Crystal & Case & Theory & Remark & Result \\
\hline
OH-terminated amorphous SiO$_{2}$ (4.1 OH nm⁻²) & HfCl4 adsorbed on a full inhibitor layer of 1,2,4-triazole (bound by triazole + OH* → C2H2N3* + H2O; 3.4 per nm²), less one molecule per cell,, 1.45 nm² supercell & transition-state theory on ωB97M-V//r²SCAN+rVV10 & not checked against measurements; one patch of a glass that a learned potential made; the slab has a lower form; with estimated vibrations & Arrhenius activation energy of molecular desorption (250 °C) 1.79 eV; log10 of the rate constant of molecular desorption in s⁻¹ (150 °C) -2.7; log10 of the rate constant of molecular desorption in s⁻¹ (250 °C) 1.4; log10 of the rate constant of molecular desorption in s⁻¹ (350 °C) 4.2 \\
a-Si$_{3}$N$_{4}$ surface bearing 4.3 NH$_{2}$ groups and 4.3 NH groups per nm² & tetrakis(dimethylamido)molybdenum adsorbed on a full inhibitor layer of acetylacetone (enol) (bound by Hacac + NH2* → C5H7O2* + NH3; 3.4 per nm²), less one molecule per cell,, 1.16 nm² supercell & transition-state theory on rev-vdW-DF2//r²SCAN+rVV10 & not checked against measurements; one patch of a glass that a learned potential made; the slab has a lower form; with estimated vibrations & Arrhenius activation energy of molecular desorption (250 °C) 0.96 eV; log10 of the rate constant of molecular desorption in s⁻¹ (150 °C) 8.3; log10 of the rate constant of molecular desorption in s⁻¹ (250 °C) 10.5; log10 of the rate constant of molecular desorption in s⁻¹ (350 °C) 12.0 \\
bare W(110) & HfCl4 adsorbed on a full inhibitor layer of (dimethylamino)dimethyl(octyl)silane (bound by SiMe2(nOct)(NMe2) → SiC11H26N* + CH3*; 1.3 per nm²), less one molecule per cell,, 1.48 nm² cell & transition-state theory on r²SCAN+rVV10 & not checked against measurements; with estimated vibrations & Arrhenius activation energy of molecular desorption (250 °C) 2.55 eV; log10 of the prefactor of molecular desorption in s⁻¹ (250 °C) 18.3; log10 of the rate constant of molecular desorption in s⁻¹ (150 °C) -12.0; log10 of the rate constant of molecular desorption in s⁻¹ (250 °C) -6.2; log10 of the rate constant of molecular desorption in s⁻¹ (350 °C) -2.3 \\
bare Ru(10-10) & aniline adsorbed, 0.92 nm² cell & transition-state theory on r²SCAN+rVV10 & r2SCAN+rVV10's magnetism here may be an artefact & Arrhenius activation energy of molecular desorption (250 °C) 3.15 eV; log10 of the prefactor of molecular desorption in s⁻¹ (250 °C) 19.3; log10 of the rate constant of molecular desorption in s⁻¹ (150 °C) -18.2; log10 of the rate constant of molecular desorption in s⁻¹ (250 °C) -11.0; log10 of the rate constant of molecular desorption in s⁻¹ (350 °C) -6.2; log10 of the rate constant of molecular desorption in s⁻¹ (450 °C) -2.7 \\